Simulation summary

monoclinic Hf1 O6 Si1 Sn1 (P2) / DFT-PBE / crystal density: 3.811 g/cm^3 / average nearest-neighbor distance: 1.770 angstrom / lattice parameter along the a axis: 5.635 angstrom / lattice constant b: 6.356 angstrom / unit-cell edge length c: 5.741 angstrom / cell angle beta (conventional cell): 116.8 °
hexagonal Ge1 Si1 (P6_3/mmc), under uniaxial strain of +1.2% in the [11-20] direction / DFT-PBEsol (remark: doubtful: the gap is so narrow that the bands may be inverted) / hole effective mass (harmonic mean over directions): 0.171 m0
tetragonal Fe3 Mn1 N1 (P4/mmm) / MACE-MPA-0 (machine-learned potential) / G_H: 101.0 GPa / Hill-averaged Young's modulus: 258.1 GPa / stiffness matrix element C11: 319.2 GPa / stiffness matrix element C12: 125.2 GPa / stiffness matrix element C13: 126.4 GPa / stiffness matrix element C33: 353.4 GPa
monoclinic As4 B1 Ga2 In1 (Pm), +1.2% (001) biaxial strain / DFT-PBEsol / ΔE vs. the undeformed cell: 3.052 meV/atom / mean in-plane stress σ_∥ (positive = tensile): 1.849 GPa
chalcopyrite ZnSiSb2 / DFT-PBE / m_e*: 0.02 m0
rhombohedral Fe1 Ga1 O6 Sb2 (R3), -3% (0001) biaxial strain / WC / total magnetic moment per atom: 0.50 μB/atom
orthorhombic Ir5 Rh1 (Pmm2) / MACE-MPA-0 (machine-learned potential) / mean atomic volume: 14.4 Å³/atom
orthorhombic Cd2 S1 Se1 (Pmn2_1), +0.5% (001) biaxial strain / DFT (r2SCAN) / m_e*: 0.12 m0